Relaxed structures from a DFT study of interstitial N near the interface of SiO2 on Si3N4

They can include metastable forms and reference structures, such as a clean host or a free molecule. Learned potentials proposed many of the starting structures, and made any amorphous part.

A periodic cell (H11N82O75Si97, charge +1), relaxed in HSE06:
265
Lattice="11.3 0 0 0 11.3 0 0.0291 0.0511 25.4063" pbc="T T T"
O 6.267 10.142 0.139
Si 6.833 8.623 0.237
N 1.745 6.468 0.329
Si 3.184 9.726 0.299
O 10.452 10.594 0.341
O 8.97 5.897 0.364
N 10.684 7.876 0.441
Si 9.597 2.263 0.714
O 4.965 5.916 0.787
N 4.153 8.361 0.808
N 1.642 9.269 0.872
O 11.046 2.959 0.965
Si 1.117 2.036 1.071
Si 6.098 4.795 1.078
N 3.744 11.142 1.085
N 8.261 3.101 1.315
Si 3.448 3.837 1.319
Si 5.477 10.909 1.282
Si 9.965 6.623 1.404
N 6.238 1.033 1.629
O 2.518 2.557 1.699
N 5.054 3.513 1.723
N 6.584 7.964 1.827
N 9.236 0.886 1.863
Si 1.478 6.132 1.944
Si 10.584 11.134 1.892
N 11.157 5.518 2.011
Si 7.74 1.599 2.094
N 0.638 0.894 2.231
N 2.675 4.976 2.322
N 7.065 5.285 2.441
Si 4.989 8.416 2.363
Si 1.265 9.2 2.563
Si 5.481 2.155 2.718
Si 7.987 3.897 2.821
N 5.164 10.05 2.799
N 9.099 7.113 2.896
H 10.238 9.059 2.934
N 10.949 9.78 2.869
Si 3.719 11.014 2.87
Si 7.342 6.928 2.95
N 1.432 7.545 3.061
N 7.029 2.547 3.428
H 3.565 6.893 3.438
Si 10.927 4.618 3.454
N 2.344 10.186 3.51
N 4.269 1.253 3.621
N 0.825 3.43 3.743
N 4.341 7.488 3.68
Si 0.662 1.702 3.834
N 9.445 3.854 3.759
Si 2.329 4.233 3.813
H 9.667 1.771 4.132
N 10.453 1.272 4.513
Si 9.593 6.719 4.523
N 6.749 7.4 4.588
N 2.364 5.653 4.723
N 11.104 6.001 4.65
Si 1.288 6.9 4.675
N 1.919 1.15 4.908
N 3.401 3.513 4.935
Si 3.494 1.857 5.073
N 8.373 5.562 5.114
Si 5.168 7.174 5.142
Si 1.857 10.732 5.086
H 7.383 2.477 5.199
Si 8.989 4.039 5.471
N 0.334 10.363 5.725
Si 10.298 0.263 5.824
N 9.187 7.785 5.82
Si 3.306 4.95 5.898
Si 7.717 6.858 5.913
N 8.023 2.731 5.963
N 4.863 5.614 5.959
N 1.8 7.66 6.199
N 3.051 10.174 6.225
H 5.555 10.648 6.339
N 8.888 10.686 6.274
H 10.74 5.086 6.422
N 4.893 8.166 6.631
N 4.175 1.551 6.652
N 10.099 4.357 6.706
Si 3.224 8.564 6.755
Si 9.196 9.078 6.864
Si 4.31 11.15 6.92
N 2.314 5.12 7.342
N 10.741 0.759 7.376
Si 5.747 5.292 7.412
N 6.936 6.581 7.398
Si 0.362 10.531 7.449
Si 7.46 2.509 7.552
Si 1.69 6.654 7.632
N 6.05 3.582 7.686
N 7.584 9.184 7.699
Si 7.95 10.905 7.74
N 6.787 0.894 7.901
Si 6.238 8.141 7.857
N 10.636 9.185 7.915
Si 4.684 2.547 8.075
N 0.59 3.121 8.24
N 1.606 0.124 8.264
Si 10.236 3.756 8.258
Si 0.533 1.448 8.437
N 8.932 2.658 8.483
N 2.846 7.836 8.452
Si 1.957 4.029 8.625
N 4.274 10.918 8.641
N 4.768 5.638 8.766
N 0.383 6.65 8.762
N 3.292 3.101 8.886
N 1.86 8.816 8.961
Si 0.13 8.304 9.107
Si 5.7 0.412 9.229
N 8.85 11.131 9.187
H 5.016 5.003 9.516
Si 4.232 7.056 9.513
N 5.516 8.195 9.468
Si 2.745 11.111 9.476
Si 9.414 1.417 9.572
N 5.123 1.889 9.713
N 10.164 4.701 9.7
N 11.089 1.26 9.99
N 2.289 9.554 10.07
N 1.721 4.805 10.167
Si 0.196 5.598 10.226
N 6.45 10.667 10.304
Si 3.614 2.352 10.439
H 9.461 4.401 10.358
N 2.448 1.076 10.697
N 11.118 8.652 10.75
Si 8.043 11.176 10.685
H 8.918 7.198 10.868
Si 5.857 9.162 10.867
N 8.454 1.571 10.971
N 3.853 6.483 11.071
Si 0.662 0.869 11.387
Si 2.916 5.006 11.384
Si 1.323 9.186 11.45
N 3.715 3.506 11.732
Si 10.066 7.605 11.688
N 11.182 6.258 11.816
O 7.085 8.752 11.88
N 4.516 9.14 11.98
N 0.992 10.654 12.229
N 8.726 10.754 12.222
Si 3.806 7.615 12.382
N 2.075 7.981 12.442
Si 9.102 1.167 12.484
N 10.808 1.588 12.597
O 2.204 5.384 12.797
O 5.66 4.73 12.954
Si 1.151 6.602 12.954
Si 7.464 9.927 12.994
N 6.116 11.05 13.039
N 9.673 8.213 13.241
Si 4.575 3.541 13.285
Si 4.647 10.227 13.356
H 10.211 9.044 13.461
O 3.285 11.09 13.529
O 5.436 2.228 13.602
O 8.066 1.637 13.661
O 7.523 6.751 13.828
N 4.702 7.024 13.785
Si 1.719 10.727 13.784
Si 6.082 5.959 13.92
Si 6.542 1.133 13.963
Si 0.138 1.882 14.142
O 1.216 3.072 14.199
O 0.826 6.873 14.524
Si 8.484 7.931 14.468
O 0.94 0.553 14.592
O 3.627 3.735 14.624
N 7.615 9.416 14.63
O 1.494 9.413 14.659
N 4.894 9.53 14.924
O 10.273 2.154 15.199
O 6.295 5.18 15.327
Si 4.545 7.904 15.272
Si 2.271 3.277 15.43
O 6.447 0.508 15.468
Si 1.53 8.019 15.46
Si 6.341 10.169 15.641
O 3.056 7.632 15.804
O 9.193 7.718 15.894
O 2.446 1.853 16.235
O 5.647 7.386 16.358
O 1.558 4.348 16.464
Si 6.38 5.971 16.731
Si 10.264 1.975 16.801
O 10.54 5.779 16.834
O 0.833 8.243 16.885
O 8.775 1.537 17.168
Si 9.351 6.795 17.218
O 6.212 9.95 17.247
O 0.114 0.948 17.252
O 7.865 6.136 17.344
Si 1.718 0.882 17.373
Si 0.239 4.648 17.41
O 10.608 3.35 17.532
O 1.993 10.562 17.483
O 5.517 5.105 17.737
Si 1.233 9.25 18.109
O 4.708 2.783 18.394
Si 7.998 1.778 18.554
O 7.305 3.24 18.603
O 9.703 7.536 18.625
Si 5.862 10.761 18.617
O 4.406 0.154 18.746
O 6.859 0.693 18.708
O 2.289 1.563 18.726
Si 5.83 3.897 18.747
O 11.116 9.713 18.746
O 0.61 5.074 18.905
Si 3.851 1.628 19.138
O 2.1 8.384 19.194
Si 9.994 8.853 19.544
O 9.071 1.483 19.714
O 8.567 9.562 19.778
O 6.045 9.827 19.93
O 5.752 4.622 20.179
O 3.829 6.545 20.214
Si 0.739 4.952 20.508
Si 2.501 7.453 20.48
O 3.922 2.083 20.684
O 1.836 3.789 20.739
O 1.31 6.424 20.928
Si 7.375 9.83 20.859
Si 4.834 5.595 21.083
O 10.606 8.745 21.055
Si 8.965 0.983 21.248
O 10.649 4.533 21.289
Si 3.131 3.218 21.518
O 7.666 11.313 21.494
O 10.233 0.06 21.624
O 2.863 8.443 21.722
O 8.944 2.402 22.032
O 3.995 4.517 21.961
O 5.773 6.525 21.985
O 7.259 8.701 22.015
Si 10.829 9.955 22.142
O 1.105 10.262 22.37
Si 10.024 3.544 22.456
O 2.646 2.445 22.828
Si 6.79 7.396 22.873
O 11.259 2.67 23.003
Si 2.168 9.199 22.957
O 8.065 6.479 23.284
O 10.114 9.464 23.505
Si 1.384 2.93 23.676
O 9.306 4.321 23.69
O 1.424 4.61 23.735
O 1.245 8.148 23.787
O 3.642 6.541 24.007
O 3.195 9.819 24.06
Si 8.305 5.352 24.431
N 6.082 7.78 24.391
Si 2.503 5.5 24.568
H 9.503 1.823 24.752
O 1.469 1.896 24.924
O 6.896 4.755 25.023
Si 4.675 7.159 25.128
Si 9.922 9.275 25.09
O 3.314 4.235 25.181
Si 1.035 7.993 25.373
O 8.407 8.886 25.362

A periodic cell (H11N82O75Si97, net moment 1 μB), relaxed in HSE06:
265
Lattice="11.3 0 0 0 11.3 0 0.0291 0.0511 25.4063" pbc="T T T"
Si 1.013 7.938 0.003
O 6.263 10.139 0.14
Si 6.827 8.62 0.231
O 8.994 5.868 0.336
Si 3.182 9.719 0.326
N 1.76 6.468 0.364
N 10.685 7.859 0.442
O 10.45 10.57 0.376
Si 9.613 2.234 0.743
O 4.978 5.895 0.767
N 4.157 8.352 0.809
N 1.646 9.26 0.912
O 11.056 2.94 0.987
Si 1.124 2.015 1.097
Si 6.105 4.765 1.061
N 3.745 11.133 1.108
N 8.271 3.075 1.314
Si 3.45 3.823 1.338
Si 5.478 10.899 1.296
Si 9.977 6.589 1.395
N 6.249 1.019 1.637
O 2.532 2.532 1.7
N 5.061 3.492 1.713
N 6.581 7.947 1.807
N 9.249 0.867 1.901
Si 10.597 11.113 1.932
N 11.175 5.496 2.015
Si 1.492 6.123 1.985
Si 7.749 1.583 2.112
N 0.649 0.874 2.258
N 2.686 4.956 2.347
N 7.081 5.256 2.403
Si 4.996 8.403 2.37
Si 1.284 9.187 2.616
Si 5.49 2.145 2.726
Si 8.007 3.881 2.824
N 5.177 10.038 2.805
Si 7.339 6.895 2.917
N 9.095 7.083 2.852
N 10.962 9.761 2.909
Si 3.729 11.004 2.905
H 10.253 9.037 2.968
N 1.442 7.529 3.104
N 7.037 2.541 3.431
Si 10.951 4.592 3.465
H 3.459 7.023 3.462
N 4.287 1.25 3.636
N 2.362 10.172 3.559
N 9.474 3.813 3.75
N 4.332 7.476 3.666
N 0.853 3.407 3.758
Si 0.697 1.676 3.88
Si 2.35 4.226 3.852
H 9.701 1.691 4.213
Si 9.585 6.689 4.476
N 6.724 7.334 4.525
N 10.515 1.241 4.598
N 11.098 5.986 4.645
Si 1.285 6.892 4.748
N 2.36 5.643 4.752
N 1.96 1.125 4.937
N 3.412 3.509 4.98
Si 3.523 1.85 5.109
N 8.367 5.519 5.053
Si 5.156 7.167 5.131
H 7.422 2.439 5.197
Si 1.9 10.704 5.171
Si 9.006 4.019 5.467
N 9.125 7.785 5.7
Si 7.697 6.814 5.845
N 0.391 10.347 5.839
Si 10.354 0.214 5.91
N 8.064 2.697 5.955
Si 3.285 4.957 5.955
N 4.84 5.628 6.006
N 1.808 7.661 6.244
N 8.87 10.713 6.224
N 3.094 10.128 6.282
H 5.586 10.646 6.396
H 10.68 5.163 6.464
N 4.974 8.216 6.545
N 4.224 1.534 6.666
N 10.055 4.415 6.734
Si 9.106 9.072 6.749
Si 3.29 8.498 6.831
Si 4.329 11.128 6.958
N 2.293 5.129 7.376
Si 5.781 5.264 7.414
N 6.966 6.559 7.353
N 10.714 0.689 7.498
Si 7.489 2.488 7.544
N 6.084 3.549 7.643
N 7.544 9.195 7.614
Si 0.448 10.451 7.593
Si 1.79 6.725 7.749
Si 7.955 10.887 7.715
Si 6.25 8.127 7.801
N 10.432 9.106 7.818
N 6.816 0.889 7.921
N 1.772 0.371 8.107
Si 4.703 2.552 8.073
N 0.561 3.162 8.239
Si 10.221 3.786 8.275
Si 0.576 1.494 8.396
N 3.106 7.64 8.37
N 8.956 2.647 8.477
Si 1.955 4.035 8.629
N 4.305 10.913 8.695
N 4.915 5.534 8.849
N 3.291 3.088 8.88
N 0.429 6.715 8.855
N 1.194 9.372 8.858
Si 11.138 8.305 9.088
Si 5.731 0.425 9.248
N 8.865 11.066 9.168
Si 4.294 6.997 9.439
N 5.588 8.155 9.439
Si 2.754 11.266 9.406
Si 9.484 1.342 9.484
H 5.327 4.995 9.602
N 5.146 1.909 9.722
N 10.157 4.743 9.712
N 1.933 9.755 9.882
N 11.152 1.225 9.963
N 1.724 4.794 10.184
Si 0.212 5.616 10.239
N 6.478 10.665 10.31
Si 3.639 2.384 10.442
H 9.494 4.395 10.389
N 2.483 1.106 10.738
Si 8.079 11.159 10.663
N 10.945 8.621 10.782
Si 5.873 9.147 10.815
N 8.524 1.538 10.912
N 3.887 6.489 11.04
H 8.828 7.055 11.01
Si 0.697 0.887 11.371
Si 2.948 5.036 11.36
Si 1.183 9.185 11.393
N 3.731 3.531 11.733
Si 10.002 7.526 11.755
N 11.174 6.226 11.854
O 7.059 8.747 11.896
N 4.49 9.174 11.904
N 0.972 10.652 12.21
N 8.735 10.747 12.222
Si 3.791 7.642 12.308
N 2.042 8.006 12.332
Si 9.124 1.166 12.442
N 10.827 1.599 12.579
O 2.251 5.427 12.787
Si 1.167 6.617 12.924
O 5.658 4.755 12.953
Si 7.456 9.938 12.977
N 6.115 11.07 13.019
Si 4.574 3.562 13.274
N 9.652 8.184 13.295
Si 4.642 10.248 13.297
H 10.185 9.029 13.466
O 3.286 11.118 13.481
O 8.072 1.658 13.606
O 5.443 2.255 13.591
Si 1.73 10.73 13.744
N 4.679 7.069 13.753
Si 6.551 1.156 13.927
Si 6.047 5.989 13.918
O 7.496 6.769 13.88
Si 0.143 1.876 14.124
O 1.202 3.084 14.205
O 0.872 6.899 14.501
Si 8.453 7.957 14.504
O 0.962 0.553 14.573
O 3.624 3.74 14.622
O 1.548 9.418 14.632
N 7.6 9.447 14.628
N 4.88 9.564 14.884
O 10.269 2.122 15.181
Si 4.544 7.939 15.243
O 6.231 5.192 15.327
O 6.453 0.545 15.442
Si 2.267 3.291 15.422
Si 1.557 8.036 15.45
Si 6.322 10.209 15.609
O 3.075 7.653 15.829
O 9.153 7.767 15.944
O 2.433 1.87 16.241
O 5.653 7.419 16.332
O 1.557 4.37 16.456
Si 6.356 5.992 16.72
Si 10.256 1.978 16.782
O 10.531 5.802 16.827
O 0.838 8.264 16.867
O 8.766 1.553 17.16
Si 9.33 6.802 17.228
O 6.178 9.986 17.219
O 0.104 0.959 17.26
O 7.849 6.126 17.332
Si 1.708 0.896 17.374
Si 0.231 4.663 17.39
O 10.596 3.366 17.49
O 1.983 10.576 17.495
O 5.502 5.137 17.748
Si 1.228 9.255 18.105
O 4.695 2.804 18.396
Si 7.989 1.791 18.546
O 7.293 3.254 18.596
O 9.689 7.516 18.65
Si 5.849 10.778 18.601
O 4.396 0.172 18.75
O 6.849 0.708 18.701
O 2.278 1.578 18.729
Si 5.819 3.917 18.743
O 11.105 9.699 18.745
O 0.598 5.066 18.894
Si 3.84 1.646 19.141
O 2.092 8.39 19.196
Si 9.988 8.843 19.552
O 9.062 1.485 19.704
O 8.563 9.56 19.771
O 6.041 9.832 19.907
O 5.743 4.628 20.182
O 3.815 6.549 20.217
Si 0.732 4.949 20.497
Si 2.487 7.458 20.485
O 3.914 2.092 20.689
O 1.835 3.795 20.734
Si 7.366 9.827 20.845
O 1.293 6.426 20.916
Si 4.823 5.601 21.085
O 10.597 8.739 21.064
Si 8.963 0.974 21.236
O 10.645 4.52 21.273
Si 3.122 3.224 21.527
O 7.659 11.311 21.48
O 10.229 0.048 21.61
O 2.846 8.438 21.735
O 8.949 2.388 22.023
O 3.989 4.521 21.964
O 5.764 6.533 21.977
O 7.249 8.698 22
Si 10.823 9.95 22.152
Si 10.029 3.531 22.447
O 1.1 10.254 22.378
O 2.64 2.454 22.838
Si 6.784 7.396 22.872
O 11.267 2.667 22.999
Si 2.161 9.194 22.981
O 8.057 6.472 23.272
O 10.115 9.474 23.519
Si 1.38 2.931 23.7
O 9.302 4.313 23.663
O 1.414 4.611 23.759
O 1.244 8.146 23.817
O 3.632 6.532 24.015
O 3.184 9.823 24.08
Si 8.305 5.338 24.416
N 6.072 7.782 24.381
Si 2.497 5.497 24.598
H 9.533 1.787 24.78
O 1.46 1.886 24.937
O 6.901 4.729 25
Si 4.673 7.151 25.131
Si 9.923 9.261 25.107
O 3.303 4.225 25.198
O 8.401 8.872 25.341

A periodic cell (H11N82O75Si97, charge -1), relaxed in HSE06:
265
Lattice="11.3 0 0 0 11.3 0 0.0291 0.0511 25.4063" pbc="T T T"
Si 1.004 7.939 0.014
O 6.252 10.143 0.142
Si 6.815 8.624 0.234
O 8.994 5.863 0.329
Si 3.173 9.719 0.336
N 1.752 6.471 0.374
N 10.673 7.857 0.443
O 10.437 10.57 0.382
Si 9.604 2.233 0.753
O 4.975 5.892 0.757
N 4.149 8.353 0.814
N 1.635 9.262 0.92
O 11.048 2.942 0.985
Si 1.113 2.013 1.106
Si 6.098 4.759 1.058
N 3.733 11.134 1.112
N 8.263 3.077 1.319
Si 3.439 3.821 1.341
Si 5.467 10.905 1.3
Si 9.968 6.585 1.399
N 6.241 1.024 1.635
O 2.526 2.527 1.696
N 5.052 3.489 1.706
N 6.57 7.947 1.805
N 9.237 0.866 1.905
Si 10.586 11.114 1.943
N 11.169 5.498 2.019
Si 1.487 6.125 1.998
Si 7.739 1.587 2.119
N 0.634 0.876 2.265
N 2.676 4.951 2.346
N 7.073 5.254 2.394
Si 4.989 8.407 2.381
Si 1.276 9.192 2.631
Si 5.48 2.146 2.729
Si 8.002 3.885 2.833
N 9.079 7.078 2.843
N 5.17 10.044 2.805
Si 7.323 6.89 2.917
N 10.95 9.759 2.912
Si 3.718 11.008 2.917
H 10.241 9.038 2.987
N 1.439 7.531 3.114
N 7.026 2.545 3.431
Si 10.944 4.596 3.475
H 3.375 7.17 3.487
N 4.28 1.254 3.636
N 2.35 10.18 3.567
N 4.312 7.486 3.666
N 0.845 3.407 3.755
N 9.469 3.813 3.753
Si 0.686 1.678 3.899
Si 2.343 4.225 3.858
H 9.695 1.704 4.269
Si 9.567 6.691 4.472
N 6.69 7.32 4.509
N 10.514 1.242 4.628
N 11.082 5.992 4.644
N 2.343 5.639 4.752
Si 1.274 6.892 4.77
N 1.959 1.131 4.936
N 3.408 3.514 4.979
N 8.349 5.517 5.041
Si 3.519 1.856 5.117
Si 5.125 7.174 5.141
H 7.415 2.445 5.202
Si 1.892 10.713 5.199
Si 8.999 4.028 5.48
N 9.084 7.799 5.659
Si 7.672 6.817 5.829
Si 10.359 0.212 5.95
N 0.39 10.363 5.869
N 8.064 2.699 5.954
Si 3.267 4.963 5.966
N 4.823 5.63 6.012
N 1.807 7.657 6.246
N 8.865 10.718 6.22
N 3.107 10.132 6.266
H 5.589 10.667 6.363
H 10.636 5.209 6.507
N 4.957 8.227 6.542
N 4.229 1.542 6.659
Si 9.092 9.064 6.738
N 10.034 4.437 6.752
Si 3.266 8.512 6.863
Si 4.335 11.132 6.952
N 6.952 6.561 7.338
N 2.279 5.131 7.379
Si 5.775 5.26 7.416
N 10.698 0.684 7.549
Si 7.492 2.484 7.548
N 6.086 3.546 7.634
N 7.517 9.196 7.582
Si 0.445 10.41 7.647
Si 7.942 10.877 7.704
Si 1.782 6.739 7.772
Si 6.231 8.13 7.793
N 10.389 9.07 7.795
N 6.818 0.888 7.916
N 1.8 0.374 8.098
Si 4.702 2.553 8.073
N 0.561 3.153 8.233
Si 10.223 3.776 8.285
Si 0.61 1.48 8.405
N 3.14 7.597 8.365
N 8.963 2.631 8.465
Si 1.95 4.035 8.63
N 4.324 10.91 8.676
N 1.221 9.327 8.756
N 3.29 3.092 8.879
N 4.937 5.519 8.867
N 0.415 6.702 8.855
Si 11.176 8.334 9.058
Si 5.729 0.424 9.242
N 8.855 11.032 9.156
Si 9.525 1.292 9.426
Si 4.307 6.983 9.448
N 5.597 8.148 9.443
Si 2.747 11.197 9.41
H 5.354 4.973 9.61
N 5.151 1.912 9.717
N 10.157 4.725 9.726
N 2.002 9.722 9.882
N 11.178 1.205 9.965
N 1.722 4.79 10.187
Si 0.208 5.621 10.233
N 6.476 10.673 10.318
Si 3.635 2.369 10.435
H 9.523 4.343 10.413
Si 8.084 11.162 10.649
N 2.503 1.088 10.74
N 10.973 8.639 10.761
Si 5.879 9.149 10.81
N 8.562 1.528 10.874
N 3.897 6.481 11.05
H 8.849 7.085 10.992
Si 1.227 9.217 11.329
Si 0.732 0.86 11.363
Si 2.946 5.034 11.36
N 3.731 3.526 11.73
Si 10.03 7.558 11.725
N 11.18 6.239 11.848
O 7.07 8.748 11.891
N 4.51 9.169 11.917
N 0.977 10.645 12.228
N 8.74 10.753 12.213
Si 3.785 7.647 12.304
N 2.052 8.023 12.34
Si 9.144 1.169 12.411
N 10.843 1.593 12.572
O 2.25 5.431 12.787
Si 1.175 6.637 12.911
O 5.667 4.753 12.954
Si 7.467 9.941 12.964
N 6.122 11.069 13.024
Si 4.578 3.559 13.262
N 9.667 8.195 13.28
Si 4.649 10.245 13.296
H 10.192 9.047 13.448
O 3.294 11.11 13.5
O 8.082 1.67 13.575
O 5.452 2.257 13.594
Si 1.732 10.722 13.745
N 4.686 7.068 13.758
Si 6.569 1.162 13.912
Si 6.052 5.993 13.911
O 7.505 6.769 13.879
Si 0.15 1.866 14.114
O 1.198 3.086 14.214
O 0.881 6.898 14.501
Si 8.47 7.962 14.483
O 0.979 0.558 14.584
O 3.631 3.737 14.619
N 7.615 9.45 14.619
O 1.55 9.428 14.663
N 4.894 9.566 14.89
O 10.274 2.112 15.177
Si 4.554 7.942 15.242
O 6.24 5.198 15.325
O 6.482 0.553 15.435
Si 2.273 3.292 15.415
Si 1.566 8.033 15.447
Si 6.341 10.216 15.592
O 3.086 7.658 15.837
O 9.162 7.766 15.932
O 2.445 1.877 16.248
O 5.656 7.422 16.344
O 1.569 4.371 16.459
Si 6.363 5.997 16.714
Si 10.266 1.976 16.773
O 10.537 5.802 16.826
O 0.849 8.25 16.875
O 8.776 1.554 17.163
Si 9.336 6.806 17.215
O 6.203 9.998 17.211
O 0.11 0.96 17.266
O 7.857 6.129 17.333
Si 1.716 0.896 17.368
Si 0.238 4.663 17.382
O 10.603 3.365 17.483
O 1.989 10.575 17.5
O 5.516 5.137 17.748
Si 1.234 9.251 18.101
O 4.704 2.806 18.406
Si 8 1.793 18.546
O 7.304 3.256 18.605
O 9.694 7.517 18.643
Si 5.862 10.781 18.59
O 4.408 0.175 18.745
O 6.857 0.714 18.711
O 2.285 1.573 18.729
Si 5.83 3.921 18.744
O 11.113 9.697 18.747
O 0.601 5.062 18.89
Si 3.845 1.645 19.14
O 2.095 8.393 19.204
Si 9.993 8.841 19.547
O 9.072 1.484 19.706
O 8.568 9.559 19.771
O 6.047 9.832 19.897
O 5.749 4.631 20.184
O 3.812 6.545 20.219
Si 0.73 4.946 20.492
Si 2.485 7.456 20.489
O 3.91 2.086 20.692
O 1.834 3.792 20.735
Si 7.367 9.825 20.84
O 1.29 6.422 20.915
Si 4.822 5.599 21.085
O 10.594 8.735 21.064
Si 8.966 0.97 21.235
O 10.642 4.515 21.267
Si 3.119 3.22 21.529
O 7.661 11.308 21.478
O 10.23 0.044 21.612
O 2.842 8.429 21.744
O 8.949 2.384 22.024
O 3.99 4.516 21.962
O 5.758 6.535 21.979
O 7.243 8.697 21.995
Si 10.821 9.943 22.156
Si 10.027 3.53 22.445
O 1.098 10.246 22.378
O 2.636 2.457 22.843
Si 6.776 7.399 22.875
O 11.267 2.67 22.997
Si 2.156 9.187 22.99
O 8.048 6.474 23.272
O 10.111 9.473 23.523
Si 1.376 2.934 23.709
O 9.294 4.317 23.651
O 1.406 4.615 23.762
O 1.236 8.144 23.825
O 3.62 6.534 24.018
O 3.175 9.821 24.086
Si 8.298 5.337 24.415
N 6.061 7.788 24.379
Si 2.487 5.501 24.609
H 9.523 1.789 24.788
O 1.449 1.886 24.941
O 6.896 4.724 24.993
Si 4.664 7.154 25.136
Si 9.913 9.261 25.113
O 3.292 4.224 25.199
O 8.388 8.873 25.331
